{"formula": "Zn7Ga2", "sg": "P-31m", "case": "(0001)-oriented surface", "xc": "r²SCAN", "remark": "perhaps lowered by a distortion", "γ_surf [J m-2]": 0.61}
{"formula": "Zr5Ge2", "sg": "C2/c", "case": "(31-1)-oriented surface", "xc": "r²SCAN", "γ_surf [J m-2]": 1.81}
{"formula": "CsBaSrLaMg8Al8N16", "sg": "I-4", "case": "(310) surface", "xc": "r²SCAN", "remark": "may be polar", "γ_surf [J m-2]": 1.55}
{"formula": "Nb6I13F", "sg": "Aea2", "case": "(120)-oriented surface", "xc": "r²SCAN", "γ_surf [J m-2]": 0.08}
{"formula": "MgTaAs2", "sg": "P6_3/mmc", "case": "(11-20)-oriented surface", "xc": "r²SCAN", "γ_surf [J m-2]": 1.14}
{"formula": "eta2-CuAl", "sg": "C2/m", "case": "(40-1) surface", "xc": "RPBE", "γ_surf [J m-2]": 1.15}
{"formula": "ZrWMn", "sg": "Imma", "case": "(011)-oriented surface", "xc": "r²SCAN", "γ_surf [J m-2]": 2.52}
{"formula": "zinc-blende GeC", "case": "(210)-oriented surface", "xc": "r²SCAN", "γ_surf [J m-2]": 2.54}
{"formula": "AgGaGe2O6", "sg": "C2/c", "case": "(110)-oriented surface", "xc": "r²SCAN", "γ_surf [J m-2]": 0.70}
{"formula": "Mg3Pt17Ga4", "sg": "Pmmm", "case": "(211)-oriented surface", "xc": "r²SCAN", "γ_surf [J m-2]": 1.76}
{"formula": "CoNi2", "sg": "Cmcm", "case": "(001)-oriented surface", "xc": "r²SCAN", "γ_surf [J m-2]": 2.22}
{"formula": "Ti2MnCo3", "sg": "R-3m", "case": "(0001)-oriented surface", "xc": "r²SCAN", "γ_surf [J m-2]": 2.46}